Calculated properties

Formula & Space group & System & Method & E_vac − E_VBM [eV] \\
\hline
CsSrBr3 & R3c & (11-20) surface, 8.4 Å film & DFT-HSE06 & 7.30 \\
BaSiTe3 & P-1 & (100) facet, 22.6 Å film & SCAN+rVV10 & 4.85 \\